First-principles data

Task: estimate the DFT-LDA result for a two-dimensional structure of Bi2Te3 [R-3m] (1 layer).
Answer: ionization energy 5.60 eV
Experimentally, Bi2Te3 (R-3m) has an ionisation energy of 5.3 eV (photoemission threshold).

Task: estimate the HSEsol result for a (0001)-oriented surface of geikielite (MgTiO3) (9.4 Å film).
Answer: ionization energy 5.21 eV

Q: What does GGA-PBE give for the (11-20) surface of CdMgSSe [R3m] (4.2 Å film)?
A: The ionization energy is 6.24 eV.

Task: estimate the DFT-LDA result for a (0 1 0)-oriented surface of Sc3AlN4 [C2/m] (7.7 Å film).
Answer: ionization energy 3.77 eV

Q: What does GGA-PBEsol give for a (10-10)-oriented surface of alpha-NaS (4.4 Å film)?
A: The ionization energy is 3.42 eV.

Task: estimate the PBE+D3(BJ) result for a sheet of Sb4Se3Te3 [Cm] (1 layer) (remark: doubtful).
Answer: ionization energy 5.42 eV

Task: estimate the GGA-PBE result for a (0 1 0)-oriented surface of Ga2AlAs3 [Imm2] (12.1 Å film).
Answer: ionization energy 5.08 eV

Q: What does r2SCAN meta-GGA give for a film, in (010) orientation, of ZrO2 (about 10 Å thick, with Se for the outermost O)?
A: The ionization energy is 6.80 eV.

Task: estimate the r2SCAN meta-GGA result for a (11-20)-oriented surface of MgCdZn3S5 [R3m] (5.8 Å film).
Answer: ionization energy 6.28 eV

Q: What does GGA-PBEsol give for a (0 1 0)-oriented surface of brannerite-type ThTi2O6 (3.8 Å film)?
A: The ionization energy is 7.02 eV.

Q: What does GGA-PBEsol give for a two-dimensional structure of WSSe (remark: doubtful)?
A: The ionization energy is 5.79 eV.

Task: estimate the GGA-PBEsol result for a (1 1 0)-oriented surface of InN [F-43m] (14.1 Å film).
Answer: ionization energy 5.25 eV

Q: What does rev-vdW-DF2 give for a two-dimensional structure of ReAg2Cl6 [R-3] (1 layer)?
A: The ionization energy is 6.39 eV.

Q: What does HSE06@PBE give for a (1 1 0)-oriented surface of HfNF [F-43m] (12.7 Å film)?
A: The ionization energy is 5.77 eV.

Q: What does DFT-LDA give for a (0 1 0)-oriented surface of Al4PAsSb2 [Cm] (4.1 Å film)?
A: The ionization energy is 5.53 eV.

Q: What does HSE06@PBE give for a (1 0 0)-oriented surface of MgSiO3 [C2/m] (12.3 Å film)?
A: The ionization energy is 9.10 eV.